DFT (r2SCAN) run on B replacing the dangling-bond Si (backed by two Si and one O) near HfSiO4 on Si(001), 0.6 Å into the Si from interface 2, the lower (001) face of Si against HfSiO4 (remark: one site in one model; not checked against measurements) finished: passivation reaction energy (negative if exothermic) exchanging atoms with α-rhombohedral B and Si (Fermi level at mid-gap of Si) = -0.37 eV